{"formula": "silver", "sg": "Fm3̄m, no. 225", "case": "tensile loading in the [211] direction, uniaxial stress state", "xc": "DFT-r2SCAN", "small-strain Young's modulus [GPa]": 77}
{"formula": "copper dialuminide", "sg": "I4/mcm, no. 140", "case": "C16 phase, under uniaxial tensile stress along [001]", "xc": "DFT-r2SCAN", "small-strain Young's modulus [GPa]": 169}
{"formula": "TiAl3", "sg": "I4/mmm", "case": "D022 structure, in tension along [001], other stresses relaxed", "xc": "DFT-r2SCAN", "small-strain Young's modulus [GPa]": 222}